Calculated properties

According to DFT (r2SCAN), Ni at a Σ = 13 (31-40)[0001] symmetric tilt GB in hexagonal close-packed Ru (substituting for Ru 2.5 Å from the boundary plane, one solute atom per 0.83 nm²) (remark: this method missed its lab check) has a segregation energy from a substitutional site in bulk Ru (negative if bound) of -0.09 eV.